Formula; Space group; lab value; Functional; Result
NaCaBr2Cl; Cmcm; -; r²SCAN+rVV10 shifted to the HSE06 gap; "long-wavelength limit of the optical refractive index n_∞ 1.75; electronic part of the relative permittivity (ε_el) 3.07; refractive index n (λ = 589 nm) 1.78; birefringence in the long-wavelength limit 0.032; 589 nm birefringence 0.035; V_d 36"
Er(NO3)3; P2_1/c; -; r²SCAN+rVV10 shifted to the HSE06 gap; "long-wavelength limit of the optical refractive index n_∞ 1.70; electronic part of the relative permittivity (ε_el) 2.90; refractive index n (λ = 589 nm) 1.73; birefringence in the long-wavelength limit 0.126; 589 nm birefringence 0.134; V_d 39"
BiCuOS (bismuth copper oxysulfide); P4/nmm; -; r²SCAN shifted to the HSE06 gap + SOC; "long-wavelength limit of the optical refractive index n_∞ 3.33; electronic part of the relative permittivity (ε_el) 11.1; refractive index n (λ = 589 nm) 3.91; birefringence in the long-wavelength limit 0.150; 589 nm birefringence 0.007; photon energy hν at the 1 per micron onset of direct absorption 1.19 eV"
FrRbAt2; R-3m; -; r²SCAN shifted to the HSE06 gap + SOC; "long-wavelength limit of the optical refractive index n_∞ 1.80; electronic part of the relative permittivity (ε_el) 3.23; refractive index n (λ = 589 nm) 1.88; birefringence in the long-wavelength limit 0.006; 589 nm birefringence 0.009; V_d 12"
C12H6O2S2; P2_1/c; -; r²SCAN+rVV10 shifted to the HSE06 gap; "long-wavelength limit of the optical refractive index n_∞ 2.11; electronic part of the relative permittivity (ε_el) 4.44; refractive index n (λ = 589 nm) 2.41; birefringence in the long-wavelength limit 0.916; 589 nm birefringence 1.505; photon energy hν at the 1 per micron onset of direct absorption 2.56 eV"
Cs2Nb4O11; Imma; -; r²SCAN shifted to the HSE06 gap; "long-wavelength limit of the optical refractive index n_∞ 2.04; electronic part of the relative permittivity (ε_el) 4.15; refractive index n (λ = 589 nm) 2.10; birefringence in the long-wavelength limit 0.102; 589 nm birefringence 0.119; V_d 23"
Fe2TiO5; Cmcm; refractive index 2.39 (pseudobrookite, at 589 nm); r²SCAN+U shifted to the HSE06 gap; "long-wavelength limit of the optical refractive index n_∞ 2.22; electronic part of the relative permittivity (ε_el) 4.92; refractive index n (λ = 589 nm) 2.32; birefringence in the long-wavelength limit 0.013; 589 nm birefringence 0.007; V_d 15"
CdAl2Se2S2; C2; -; r²SCAN shifted to the HSE06 gap; "long-wavelength limit of the optical refractive index n_∞ 2.26; electronic part of the relative permittivity (ε_el) 5.12; refractive index n (λ = 589 nm) 2.36; birefringence in the long-wavelength limit 0.044; 589 nm birefringence 0.053; V_d 17"
K3CuF6 (tripotassium hexafluorocuprate); P-1; -; r²SCAN shifted to the HSE06 gap; "long-wavelength limit of the optical refractive index n_∞ 1.48; electronic part of the relative permittivity (ε_el) 2.19; refractive index n (λ = 589 nm) 1.50; birefringence in the long-wavelength limit 0.005; 589 nm birefringence 0.006; V_d 32"
FePO4 (iron(III) phosphate); Pbca; FePO4 (phase not stated): refractive index 1.77 (at 589 nm, greatest principal value); r²SCAN+U shifted to the HSE06 gap; "long-wavelength limit of the optical refractive index n_∞ 1.63; electronic part of the relative permittivity (ε_el) 2.66; refractive index n (λ = 589 nm) 1.67; birefringence in the long-wavelength limit 0.024; 589 nm birefringence 0.029; V_d 22"
LiPb2YSe4; P2/m; -; r²SCAN+rVV10 shifted to the HSE06 gap; "long-wavelength limit of the optical refractive index n_∞ 3.01; electronic part of the relative permittivity (ε_el) 9.04; refractive index n (λ = 589 nm) 3.40; birefringence in the long-wavelength limit 0.145; 589 nm birefringence 0.219; photon energy hν at the 1 per micron onset of direct absorption 2.37 eV"
C16H34N6O4S2; P-1; -; r²SCAN+rVV10 shifted to the HSE06 gap; "long-wavelength limit of the optical refractive index n_∞ 1.71; electronic part of the relative permittivity (ε_el) 2.92; refractive index n (λ = 589 nm) 1.75; birefringence in the long-wavelength limit 0.276; 589 nm birefringence 0.326; V_d 25"
CsSr2UO5; Immm; -; r²SCAN+U shifted to the HSE06 gap; "long-wavelength limit of the optical refractive index n_∞ 1.88; electronic part of the relative permittivity (ε_el) 3.53; refractive index n (λ = 589 nm) 1.91; birefringence in the long-wavelength limit 0.075; 589 nm birefringence 0.081; V_d 37"
LiCoF4; P21/c; -; r²SCAN+U shifted to the HSE06 gap; "long-wavelength limit of the optical refractive index n_∞ 1.59; electronic part of the relative permittivity (ε_el) 2.53; refractive index n (λ = 589 nm) 1.62; birefringence in the long-wavelength limit 0.119; 589 nm birefringence 0.133; V_d 26"
Ba2Te3O8; C2/c; -; r²SCAN+rVV10 shifted to the HSE06 gap; "long-wavelength limit of the optical refractive index n_∞ 1.73; electronic part of the relative permittivity (ε_el) 2.99; refractive index n (λ = 589 nm) 1.76; birefringence in the long-wavelength limit 0.089; 589 nm birefringence 0.100; V_d 30"
Li5BS4; Pmmn; -; r²SCAN shifted to the HSE06 gap; "long-wavelength limit of the optical refractive index n_∞ 2.01; electronic part of the relative permittivity (ε_el) 4.04; refractive index n (λ = 589 nm) 2.07; birefringence in the long-wavelength limit 0.055; 589 nm birefringence 0.065; V_d 26"
Li2SnBr6; R-3; -; r²SCAN+rVV10 shifted to the HSE06 gap; "long-wavelength limit of the optical refractive index n_∞ 1.98; electronic part of the relative permittivity (ε_el) 3.91; refractive index n (λ = 589 nm) 2.06; birefringence in the long-wavelength limit 0.021; 589 nm birefringence 0.022; V_d 15"
HgZnSeS; R3m; -; r²SCAN+rVV10 shifted to the HSE06 gap; "long-wavelength limit of the optical refractive index n_∞ 2.68; electronic part of the relative permittivity (ε_el) 7.17; refractive index n (λ = 589 nm) 2.82; birefringence in the long-wavelength limit 0.075; 589 nm birefringence 0.155; photon energy hν at the 1 per micron onset of direct absorption 1.27 eV"
C8H6Cd2I4N4; P2_1/c; -; r²SCAN+rVV10 shifted to the HSE06 gap; "long-wavelength limit of the optical refractive index n_∞ 2.07; electronic part of the relative permittivity (ε_el) 4.27; refractive index n (λ = 589 nm) 2.19; birefringence in the long-wavelength limit 0.131; 589 nm birefringence 0.165; photon energy hν at the 1 per micron onset of direct absorption 2.39 eV"
ordered Mg0.5Hg0.5Br2; R-3m; -; r²SCAN+rVV10 shifted to the HSE06 gap; "long-wavelength limit of the optical refractive index n_∞ 2.03; electronic part of the relative permittivity (ε_el) 4.12; refractive index n (λ = 589 nm) 2.10; birefringence in the long-wavelength limit 0.017; 589 nm birefringence 0.019; V_d 19"
Tl2ThU3O12; R-3m; -; r²SCAN shifted to the HSE06 gap; "long-wavelength limit of the optical refractive index n_∞ 1.98; electronic part of the relative permittivity (ε_el) 3.91; refractive index n (λ = 589 nm) 2.04; birefringence in the long-wavelength limit 0.012; 589 nm birefringence 0.000; V_d 22"
tetragonal double perovskite Sr2CaWO6; -; -; r²SCAN shifted to the HSE06 gap; "long-wavelength limit of the optical refractive index n_∞ 2.01; electronic part of the relative permittivity (ε_el) 4.04; refractive index n (λ = 589 nm) 2.06; birefringence in the long-wavelength limit 0.008; 589 nm birefringence 0.007; V_d 27"
Sr3Rh2O9; R-3c; -; r²SCAN shifted to the HSE06 gap; "long-wavelength limit of the optical refractive index n_∞ 2.71; electronic part of the relative permittivity (ε_el) 7.36; refractive index n (λ = 589 nm) 3.93; birefringence in the long-wavelength limit 0.013; 589 nm birefringence 0.236; photon energy hν at the 1 per micron onset of direct absorption 2.10 eV"
C9H8OS; P212121; -; r²SCAN+rVV10 shifted to the HSE06 gap; "long-wavelength limit of the optical refractive index n_∞ 1.82; electronic part of the relative permittivity (ε_el) 3.31; refractive index n (λ = 589 nm) 1.88; birefringence in the long-wavelength limit 0.419; 589 nm birefringence 0.497; V_d 17"